r2SCAN+D3(BJ) predicts that Sc3B5N8 (space group P3m1) has a density of states within about 0.4 eV of the Fermi energy of 0.253 states/eV per atom.
PBE gives trigonal Pb₂Ge₅Si₅ (space group #156) (biaxially strained by +0.8% in the (0001) plane) a density of states within about 0.4 eV of the Fermi energy of 0.101 states/eV per atom.
RPBE predicts that monoclinic AuCuMn₂Sb₂ (space group #8) has a density of states within about 0.4 eV of the Fermi energy of 0.268 states/eV per atom and a maximum atom-resolved spin moment of 4.387 μ_B.
PBE predicts that tetragonal MoFe₂Al (space group #139) (biaxially strained by -1.5% in the (001) plane) has a density of states within about 0.4 eV of the Fermi energy of 0.697 states/eV per atom, a maximum atom-resolved spin moment of 1.143 μ_B, a strain energy per atom of 6.625 meV atom⁻¹ and a mean biaxial stress (tension positive) of -5.228 GPa.
PBEsol gives hexagonal CeYCo₆B₄ (space group #191) a density of states within about 0.4 eV of the Fermi energy of 0.584 states/eV per atom, a G_VRH of 124.1 GPa, an isotropic Young's modulus in the Voigt–Reuss–Hill (VRH) scheme of 315.1 GPa, a second-order elastic constant C11 of 407.6 GPa, a second-order elastic constant C12 of 105.7 GPa and a second-order elastic constant C13 of 174.8 GPa.
PBE predicts that TiMo2Ni9 (space group R3m) (+0.5% uniaxial strain along [0001]) has a density of states within about 0.4 eV of the Fermi energy of 0.860 states/eV per atom.
PBE gives monoclinic SnGe₃ (space group #8) (+1.5% shear deformation between [001] and [100]) a density of states within about 0.4 eV of the Fermi energy of 0.107 states/eV per atom, a strain energy per atom of 0.611 meV atom⁻¹ and a tangential stress of 0.450 GPa.
vdW-DF-cx gives tetragonal trinickel phosphide a density of states within about 0.4 eV of the Fermi energy of 0.645 states/eV per atom.
PBEsol predicts that tetragonal YVAs₂ (space group #123) (biaxially strained by -1.5% in the (001) plane) has a density of states within about 0.4 eV of the Fermi energy of 0.736 states/eV per atom, a maximum atom-resolved spin moment of 1.874 μ_B, a strain energy per atom of 7.354 meV atom⁻¹ and a mean biaxial stress (tension positive) of -3.959 GPa.
LDA predicts that LaVO3 (space group Pnma) has a density of states within about 0.4 eV of the Fermi energy of 0.549 states/eV per atom, a DOS spin polarization near EF of 78.52 % and a maximum atom-resolved spin moment of 1.401 μ_B. Experiment gives it an ordered moment of 1.2 μB (for V).
PBEsol gives trigonal V₄SSeTe₆ (space group #156) a density of states within about 0.4 eV of the Fermi energy of 0.579 states/eV per atom, a DOS spin polarization near EF of -17.01 % and a maximum atom-resolved spin moment of 1.228 μ_B.
PBEsol predicts that orthorhombic Na₉Ga₄ (space group #63) (3 GPa) (remark: doubtful) has a density of states within about 0.4 eV of the Fermi energy of 0.388 states/eV per atom.
BLYP predicts that orthorhombic TiNiSi (space group Pnma) (+3% uniaxial strain along [010], other dimensions held) has a density of states within about 0.4 eV of the Fermi energy of 0.612 states/eV per atom.
optB88-vdW gives monoclinic Co₄NiSi₁₀ (space group #12) (ε = +1.6% along [001], all other strain components zero) a density of states within about 0.4 eV of the Fermi energy of 0.299 states/eV per atom.
r2SCAN+rVV10 gives trigonal WZrC₂ (space group #156) a density of states within about 0.4 eV of the Fermi energy of 0.324 states/eV per atom.
PBEsol gives hexagonal VN (vanadium(III) nitride) (space group #186) (using the MoN cell parameters) a density of states within about 0.4 eV of the Fermi energy of 0.547 states/eV per atom.